Formula & Symmetry & System & Theory & Remark & Result \\
\hline
the fourth transition state in the aqueous cleavage of the Si-N bond of Si(NH2)3-NH2 (a cluster model of silicon nitride) by water (helped by H3PO4) & - & 3 further explicit waters, etchant at 1 mol/L, associative path; at this point: Si-N breaks & B3LYP-D4/C-PCM & - & modulus of the imaginary frequency ω$_{i}$ 94 1/cm \\
the aqueous half-reaction [TiCl(OH)4]⁻ + H2O + H⁺ + e⁻ ⇌ [TiCl(OH)3(H2O)2]⁻ & - & - & ωB97M-V/C-PCM//B3LYP-D4 with no outer waters & the same calculation in ωB97M-V/SMD missed its lab check & standard electrode potential vs SHE -0.62 V \\
Al$_{3}$Ru$_{2}$ & I4/mmm & boron trapped by the ruthenium vacancy & RPBE on rescaled r²SCAN geometries & not checked against measurements & log10 of the vacancy-to-host-atom ratio at which half of the boron is trapped at 100 °C -15.5; log10 of the vacancy-to-host-atom ratio at which half of the boron is trapped at 400 °C -8.9; log10 of the vacancy-to-host-atom ratio at which half of the boron is trapped at 800 °C -5.8 \\
GaN & P6$_{3}$mc & indium on the gallium site at the undissociated basal-plane screw dislocation, Burgers vector 1/3⟨11-20⟩, line along ⟨11-20⟩, core structure: shuffle set, in the middle of a six-membered ring, one defect per 12.7 Å of line & r²SCAN & - & In nearest-neighbour distance at the dislocation core (q = 0) 2.14 Å; Löwdin atomic charge of In at the dislocation core (defect charge state 0) 1.03 e; distance r from the core center, most stable site, charge state 0 1.3 Å; excess Voronoi volume of its most stable site in the clean dislocation core, for charge state 0 2.1 % \\
4H-SiC & - & Sn-on-C substitution (Sn$_\text{C}$), 4H, hexagonal C site, charge state +1, 1 unpaired electron & PBEsol (partly with r²SCAN force constants) + T-matrix & not checked against measurements; the defect's scattering is probably a little low; a charged defect's resonance can depend on the cell's size; leaves out scattering by the defect's spin or reorientation; rough, as its electronic state depends on the k-points; sensitive to a small gap between the defect's levels & ν$_{res}$, lowest resonant scattering frequency of phonons, sharp or broad, from phase shifts 3.3 THz \\
monoclinic HfO$_{2}$ & - & W-Al pair (W$_\text{Hf}$–Al$_\text{Hf}$), charge -2, spin 3/2, about C1 symmetry, nucleus: W with 6 O at 2.02 to 2.23 Å, part of the defect and with the most spin & HSE & transition-metal guests' couplings missed their lab check; much of the isotropic part may be the PAW potential's error; the PAW potential made test molecules' isotropic parts too large; the orbital term is left out, and may be large; the isotropic part lacks core polarization; in a test radical the isotropic part was over 25% off the all-electron value & tungsten-183 principal hyperfine parameter of least magnitude -164 MHz; intermediate-magnitude principal value of A(¹⁸³W) -168 MHz; ¹⁸³W principal hyperfine coupling constant of largest magnitude -170 MHz \\
β-Si3N4 & P63/m & Sc on Si's site, charge 0, spin 1/2, about Cs symmetry, nucleus: Si with 4 N at 1.73 to 1.75 Å, 3.33 Å from the atom with the most spin, mean of 4 alike & DD-PBE0 on HSE06 geometries & the isotropic part lacks core polarization & ²⁹Si Fermi contact term 4.69 MHz; axial component b of the ²⁹Si hyperfine tensor (A∥ = a + 2b) -0.51 MHz \\
Cu & Fm-3m & Ir-N pair (Ir on Cu's site and interstitial N), 108-site supercell, 4.07 Å apart, sharing 1 host neighbour, N beside 6 Cu & r²SCAN & - & d$_{min}$(N-Cu) 1.90 Å \\
gas-phase reaction of MoI$_{4}$ with (CH$_{3}$)$_{3}$CNH$_{2}$ to form Mo((CH$_{3}$)$_{3}$CNH)I3 by proton transfer and HI elimination & - & - & transition-state theory with Eckart tunneling on PBE0-D3(BJ)//ωB97X-D3(BJ) & the same calculation in ωB97M-V missed its lab check on rates & log10 of the high-pressure-limit rate constant (cm³ molecule⁻¹ s⁻¹) at 100 °C -19.3; log10 of the high-pressure-limit rate constant (cm³ molecule⁻¹ s⁻¹) at 200 °C -18.5; log10 of the high-pressure-limit rate constant (cm³ molecule⁻¹ s⁻¹) at 300 °C -17.8; log10 of the high-pressure-limit rate constant (cm³ molecule⁻¹ s⁻¹) at 400 °C -17.4 \\
T-phase CaI$_{2}$ homobilayer with parallel AA stacking & - & stacking sequence read from the bottom up, capital letters denote anions & rev-vdW-DF2 & not checked against measurements; sensitive to the choice of valence shells & spacing of the atomic planes bounding the van der Waals gap 3.412 Å \\
a single Co adatom on Ta(110) with Pd in a quarter of its top layer & - & - & transition-state theory on PBEsol with r²SCAN+rVV10's prefactor & not checked against measurements; functionals disagree on its spin; the added element's arrangement is assumed & rate constant k$_{hop}$(25 °C) per path, easiest direction 0.091 s⁻¹; rate constant k$_{hop}$(100 °C) per path, easiest direction 49 s⁻¹; rate constant k$_{hop}$(250 °C) per path, easiest direction 64000 s⁻¹; rate constant k$_{hop}$(400 °C) per path, easiest direction 3.4e+06 s⁻¹ \\
Ti-doped tetragonal HfO$_{2}$ (P42/nmc) with 12.5% of the cation sites substituted & - & on a (111) polar-phase template at -2% epitaxial strain, in its own energetically favored orientation, one Hf$_{28}$Ti$_{4}$O$_{64}$ quasirandom configuration & HSE06 on r²SCAN+rVV10 geometries & not checked against measurements; the tetragonal cell is distorted, and is tetragonal only on average & theoretical energy band gap (counting any defect levels) 4.7 eV \\